compound; symmetry; functional; computed energy gap [eV]
tetragonal Rb₂SnBr₂Cl₄; I4/mmm, no. 139; HSE06; 3.07